r²SCAN run on Cu (Fm-3m), I_i migration, at rest I takes a site of Cu and pushes that atom out, at the highest saddle for diffusion in three dimensions, I next to 8 Cu, host Cu displaced off the lattice sites finished: q_Bader(I) = -0.12 e, iodine atomic volume V from Bader partitioning = 19.0 Å³
optB88-vdW//rev-vdW-DF2 run on the reaction CH2CHCH2* → CH2CCH2* + H* on Mo(111) (remark: the same calculation in rev-vdW-DF2 missed its lab check) finished: reaction barrier measured from the adsorbed reactant = 0.81 eV
scalar-relativistic Hartree-Fock run on neutral B atom interacting with a neutral Ni atom in vacuum, lowest-energy state found, with respect to the isolated atoms (remark: not checked against measurements) finished: interaction energy at a separation of 0.8 Å = 50.76 eV, interaction energy at a separation of 0.9 Å = 29.83 eV, interaction energy at a separation of 1 Å = 18.43 eV, interaction energy at a separation of 1.1 Å = 11.98 eV, interaction energy at a separation of 1.2 Å = 8.186 eV, interaction energy at a separation of 1.3 Å = 5.711 eV
ωB97M-V//ωB97X-D3(BJ) run on Br⁺ fragment ion production via e⁻ + CoOBr2 → CoOBr + Br⁺ + 2e⁻ in the gas phase (remark: not checked against measurements; the double hybrid and the other functionals disagree) finished: thermodynamic threshold (T = 0 K) = 12.73 eV
rev-vdW-DF2 run on WO2Br adsorbed on W(110) (remark: this method missed its lab check) finished: E_ads (negative if bound) = -5.37 eV, ΔE_form (ref. W(s), HBr(g), H2O(g), H2(g)) = -3.64 eV
ωB97X-D3(BJ) run on gaseous GeMe2(OMe)⁻, singlet, anion of: methoxodimethylgermanium finished: length of the shortest bond between central Ge and ligand C = 2.023 Å, max. central atom-ligand distance d(Ge-C) = 2.040 Å, interatomic distance d(Ge-O) = 1.906 Å, C-Ge-C bond angle = 95 deg, minimum C-Ge-O angle = 93 deg, θ_max(C–Ge–O) = 96 deg
PBEsol on HSE06 geometries run on ZnO (zinc oxide), Zn–N complex (Zn_i–N_O), charge +2, spin 1/2, about C1 symmetry, nucleus: Zn with 4 O at 1.92 to 2.26 Å, 1 N at 2.11 Å and 5 Zn at 2.48 to 2.65 Å, part of the defect, 2.11 Å from the atom with the most spin (remark: the isotropic part lacks core polarization) finished: isotropic hyperfine coupling constant of ⁶⁷Zn = -14.1 MHz, b(⁶⁷Zn) (hyperfine convention A∥ = a + 2b) = -0.81 MHz
harmonic transition-state theory on RPBE//rev-vdW-DF2 run on bond-breaking step that turns adsorbed CH3C(CH2)NH2 into adsorbed CH3C(CH)NH2 plus hydrogen adatom on Al/Ni-terminated NiAl(110) finished: log10 of the forward rate constant in s⁻¹ at 200 °C = 0.5, log10 of the forward rate constant in s⁻¹ at 300 °C = 2.3, log10 of the forward rate constant in s⁻¹ at 400 °C = 3.6, log10 of the backward rate constant in site⁻¹ s⁻¹ at 300 °C and unit coverages = 7.4, log10 of the reactive sticking coefficient at 300 °C = -13.9
RPBE//r²SCAN+rVV10 run on (110) face of silicon capped with hydrogen atoms, reaction Si2H6(g) + H* → Si2H5* + H2(g) (exchange with a surface group; the molecule's Si atom gives one of its own H atoms to the leaving group, and takes the surface's) at a surface Si atom, slab model with a 1.25 nm² lateral cell (remark: not checked against measurements) finished: forward reaction barrier from the adsorbed state = 2.09 eV, apparent activation energy (TS relative to the separated reactants) = 2.22 eV, reverse reaction barrier relative to the adsorbed product state = 1.99 eV, overall kinetic barrier for reaction and desorption (largest cumulative climb between any state and a later one) = 2.22 eV
ωB97M-V//ωB97X-D3(BJ) run on gaseous SiH2F, name: fluorosilyl radical finished: contribution of silicon 3p atomic orbitals to the molecular orbital that loses an electron on vertical ionization = 64 %, contribution of silicon 3s atomic orbitals to the molecular orbital that loses an electron on vertical ionization = 14 %, contribution of hydrogen 1s atomic orbitals to the molecular orbital that loses an electron on vertical ionization = 10 %, contribution of fluorine 2p atomic orbitals to the molecular orbital that loses an electron on vertical ionization = 7 %, fraction of the vertically ionized orbital outside the occupied free-atom shells = 5 %, r.m.s. radius of the orbital that loses an electron on vertical ionisation = 1.5 Å
HSE06 ΔSCF run on HfO2/SiO2/Si(001), O atom (bonded to 2 Si at 1.64 Å with an angle of 149°; 1.6 Å from the defect's centre; at the Si/SiO2 interface at the channel's lower face) at a Si dangling bond (backed by two Si and one O) (charge 0; spin moment 1 μB; 0.5 Å into the Si from the Si/SiO2 interface at the channel's lower face) in a stack (remark: atoms' shifts narrowly missed their lab check; one small model of the interface; the mean of any spin-split line) finished: change in the same atom's O 1s binding energy on introducing the defect = -0.08 eV
r²SCAN run on Al (Fm-3m), cleavage fracture on a (111) plane decorated with Sc_Al substitutional defects, Sc coverage 3.63 atoms nm⁻² or 1 per 4 primitive 1×1 cells, no net cell charge, cleavage through a 2.30 Å interlayer gap finished: rigid-body separation energy E_sep at a crack opening of 2.2 Å = 1.728 J/m², unrelaxed W_sep at large separation = 1.934 J/m²
rev-vdW-DF2 run on the reaction Al(C2H5)(Cp)* → Al(C2H5)* + (Cp)* on Al/Rh-terminated RhAl(110) finished: length of the breaking Al-C bond in the transition state = 2.76 Å, imaginary frequency of the transition state (magnitude, rigid slab) = 129 cm⁻¹, q_ads(TS), net Bader charge = 0.54 e, ZPE correction to the forward barrier = -0.01 eV
GGA-PBEsol run on polar orthorhombic (Pca21) ZrO2 with Y on 6.25% of the cation sites, Gd on 6.25% of the cation sites and compensating vacancies on 3.12% of the O sites, stress-free, one quasi-random Zr28Y2Gd2O62 cell, single domain, axis 1 the long one and 3 along the polarization as counted from fluorite (remark: not checked against measurements; a more distorted form of the stress-free polar phase is lower) finished: piezoelectric charge constant d33 = -2.0 pm/V, piezoelectric charge constant d31 = 1.6 pm/V, piezoelectric charge constant d32 = -3.0 pm/V, piezoelectric charge constant d15 = 0.5 pm/V, piezoelectric charge constant d24 = 12.8 pm/V, clamped-film piezoelectric coefficient d33,f along c = -2.59 pm/V
HSE run on wurtzite GaN (P63mc), interstitial H, in its lowest form at each charge (remark: not checked against measurements) finished: minimum eigenvalue of the elastic dipole tensor P(q = +1), electron chemical potential at the VBM (positive for a defect that expands the host) = 8.1 eV, intermediate principal component of the defect elastic dipole in charge state +1, Fermi energy at the valence-band maximum, positive for a defect that expands the host = 8.1 eV, largest eigenvalue of the defect force-dipole tensor at charge +1, with the Fermi level at the valence band edge (positive when the defect expands the lattice) = 9.9 eV
RPBE//rev-vdW-DF2 run on the reaction TiNI* → TiI* + N* on N/Ti-terminated TiN(100) (remark: this method puts whole depositions too far uphill) finished: reaction energy for separately adsorbed reactants and products = 3.11 eV
rev-vdW-DF2 run on the reaction Al(N(CH3)2)3I* → Al(N(CH3)2)3* + I* on Al-terminated Al3Ti(110) (remark: this method missed its lab check) finished: reaction barrier measured from the adsorbed reactant = 0.66 eV
transition-state theory on r²SCAN+rVV10 run on amorphous HfO2 with 6.7 OH per 100 Å² of surface, reaction O-[C3H9Si]* + Hf(OtBu)4 → O-Hf(OtBu)3* + [C3H9Si]OtBu (Hf(OtBu)4 = tetrakis(tert-butoxo)hafnium) at a full inhibitor layer of (dimethylamino)trimethylsilane (bound by SiMe3(NMe2) + H* → SiC3H9* + C2H7N; 2.5 per nm²), 1.19 nm² periodic slab, gas held at 10 Pa (remark: not checked against measurements; crowded by its periodic images; one patch of a glass that a learned potential made; with estimated vibrations) finished: base-10 logarithm of the Arrhenius A factor for reaction from the adsorbed precursor state in s⁻¹ at 250 °C = 8.8, log10 of the forward rate constant from the adsorbed state (s⁻¹) at 250 °C = -10.5
r²SCAN run on low quartz (SiO2), interstitial Cu, charge +1, atom: Si with 4 O at 1.59 to 1.67 Å, 2.8 Å from the defect finished: ground-state Bader charge of Si = 3.25 e, Si Bader charge variation ΔQ with respect to the perfect lattice = -0.01 e
r²SCAN+rVV10 run on a shorted capacitor of tetragonal (P4mm) KNbO3 (001) between SrO-ended SrMoO3(001) electrodes, 17 cation planes thick, ending in NbO2, cubic perovskite SrMoO3 strained to fit the film, abrupt single-domain model, planes counted from the interface that the polarization points away from (remark: not checked against measurements) finished: cation–anion polar displacement along the film normal in cation plane 1 = 0.20 Å, cation–anion polar displacement along the film normal in cation plane 2 = 0.12 Å, cation–anion polar displacement along the film normal in cation plane 3 = 0.15 Å, cation–anion polar displacement along the film normal in cation plane 4 = 0.09 Å, cation–anion polar displacement along the film normal in cation plane 5 = 0.13 Å, cation–anion polar displacement along the film normal in cation plane 6 = 0.08 Å
rev-vdW-DF2 run on MoO(HCl)NCl3 adsorbed on Mo/N-terminated β-Mo2N(001) (remark: some starts fell apart, so it may be short-lived) finished: shortest molybdenum-molybdenum bond from adsorbate to surface = 2.62 Å, smallest bond length between Cl of the adsorbate and Mo of the surface = 2.46 Å, smallest bond length between N of the adsorbate and Mo of the surface = 2.03 Å, smallest bond length between O of the adsorbate and Mo of the surface = 1.96 Å, length of the longest Mo-Cl bond within the adsorbed species = 2.78 Å, r(Cl–H) within the adsorbate = 1.30 Å
transition-state theory on r²SCAN+rVV10 run on amorphous Si3N4 with 4.3 NH2 and 4.3 NH per nm², carrying the product of Mo(C6H6)2 → Mo(C6H6)* + C6H6, H2 adsorbed, 1.16 nm² cell, gas at 10 Pa (remark: not checked against measurements; includes a rearrangement of the surface; one patch of a glass that a learned potential made; the adsorbed molecule has a nearly broken bond; the precursor's own reaction is doubtful; the slab has a lower form) finished: log10 of the equilibrium fractional coverage by the intact molecule at 250 °C, ignoring reactions = -9.2
r²SCAN ΔSCF on r²SCAN+rVV10 geometries run on bare RuAl(110), surface Ru atom (bonded to 6 Al and 4 Ru, and to N of the adsorbate; 0.2 Å above the adsorbate-free surface's top heavy atom) beside intact adsorbed N2, coverage 1.00 per nm² (remark: its lab check passed, but had no case like this; its calibration, in a metal, may not carry over) finished: ruthenium 3d5/2 electron binding energy below the Fermi level after calibration against a single experimental peak = 279.10 eV
RPBE + a Boltzmann size-effect model run on D022 Al3Ta (I4/mmm), D0_22 structure, orientation-averaged, single crystal, diffuse surface scattering (p = 0) (remark: not checked against measurements; its bulk resistivity comes from a calculation that missed its lab check) finished: 295 K resistivity of a square nanowire, 5 nm × 5 nm cross-section = 143 μΩ cm, 295 K resistivity of a square nanowire, 10 nm × 10 nm cross-section = 87.0 μΩ cm, 295 K resistivity of a square nanowire, 20 nm × 20 nm cross-section = 57.4 μΩ cm, 295 K resistivity of a square nanowire, 50 nm × 50 nm cross-section = 38.6 μΩ cm